First-principles data

ordered Sc$_{0.6}$In$_{0.4}$N (space group #12), neutral N-site vacancy (next to 4 In and 2 Sc), vs. pure elements, 30 atoms/cell; GGA-PBE; formation energy E$_f$: 1.8 eV
FeB-type TiSi (space group Pnma), (010) surface, 9.1 Å film; GGA-PBEsol; density of states within about 0.2 eV of the Fermi energy: 0.609 states/eV per atom
Mg2AsI (space group P3m1), (11-20) surface, 4.1 Å film; GGA-PBEsol; avg. NN distance r$_{NN}$: 2.721 Å; distance between the top and bottom atomic planes of the slab: 2.557 Å; shortest interatomic contact: 2.603 Å
ZrHfCN (space group #160); r²SCAN; lattice parameter along the a axis: 3.259 Å; unit-cell edge length c: 16.02 Å